Simulation summary

At the HISS level, the (010) surface of In5P2Sb3 [Immm] (11.5 Å film) shows a density of states within about 0.2 eV of the Fermi level of 0.263 states/eV per atom. At the rMS-RPBEl level, Ta2Ru3 intermetallic [I4/mmm] shows a density of states within about 0.2 eV of the Fermi level of 0.633 states/eV per atom. According to optPBE-vdW, the (100) surface of BaPt4Si4 [I4/m] (12.7 Å film) (remark: doubtful) has a density of states within about 0.2 eV of the Fermi level of 0.374 states/eV per atom. According to DFT (PBEsol), the (1 1 0) facet of Sc4FeZn3 intermetallic [P4/mmm] (6.8 Å film) has a density of states within about 0.2 eV of the Fermi level of 1.120 states/eV per atom, a spin polarisation near the Fermi level of -20.03 % and a largest spin moment on one atom of 1.245 μB. According to HSEsol, the (10-10) surface of Co2Pd [P-62m] (3.9 Å film) (remark: doubtful: the cells may be in different spin or electronic states, so their differences needn't come from the stated change) has a density of states within about 0.2 eV of the Fermi level of 0.298 states/eV per atom, a spin polarisation near the Fermi level of -23.95 % and a largest spin moment on one atom of 2.245 μB. According to DFT-LDA, the (10-10) facet of CoAg2Cu3 intermetallic [P-3m1] (9.2 Å film) has a density of states within about 0.2 eV of the Fermi level of 0.599 states/eV per atom, a spin polarisation near the Fermi level of -46.75 % and a largest spin moment on one atom of 1.551 μB. At the DFT (r2SCAN) level, the (11-20) facet of FeCoNi3 intermetallic [R3m] (6.1 Å film) shows a density of states within about 0.2 eV of the Fermi level of 0.854 states/eV per atom, a spin polarisation near the Fermi level of -67.93 % and a largest spin moment on one atom of 3.264 μB. At the DFT (r2SCAN) level, the (1 1 0) facet of AuCu3 intermetallic [Pmmm] (6.4 Å film) (remark: doubtful) shows a density of states within about 0.2 eV of the Fermi level of 0.307 states/eV per atom. According to DFT (PBEsol), the (0 0 1) facet of SrPdIn intermetallic [Pnma] (4.2 Å film) (remark: doubtful) has a density of states within about 0.2 eV of the Fermi level of 0.656 states/eV per atom. At the r2SCAN+rVV10 level, the (1 1 0) facet of Nb5CrMn4 intermetallic [P4/mmm] (8.6 Å film) shows a density of states within about 0.2 eV of the Fermi level of 0.576 states/eV per atom, a spin polarisation near the Fermi level of -36.73 % and a largest spin moment on one atom of 3.125 μB. According to DFT (r2SCAN), the (11-20) facet of MgLaNi2Ga2 intermetallic [P-3m1] (8.4 Å film) has a density of states within about 0.2 eV of the Fermi level of 0.706 states/eV per atom. At the EV93 level, a (100) film of CaPd4In2 (about 8 Å thick (on the ordered crystal's own axes), with Ga for the outermost In) (remark: doubtful) shows a density of states within about 0.2 eV of the Fermi level of 0.493 states/eV per atom. At the DFT (PBEsol) level, a (110) thin film of Zr4NS (about 8 Å thick ({100} on the underlying tetragonal axes), with Se for the outermost S) shows a density of states within about 0.2 eV of the Fermi level of 0.985 states/eV per atom. According to r2SCAN+D3(BJ), a sheet of TiSbSe4 [C2/m] (3 layers) has a density of states within about 0.2 eV of the Fermi level of 0.344 states/eV per atom. According to optB88-vdW, the (0 1 0) Sc3As2Se surface [Immm] (10.8 Å film) has a density of states within about 0.2 eV of the Fermi level of 0.301 states/eV per atom. According to r2SCAN+SOC, the (0 0 1) facet of Ca2Pd2Au3 intermetallic [C2/m] (19.2 Å film) has a density of states within about 0.2 eV of the Fermi level of 0.324 states/eV per atom.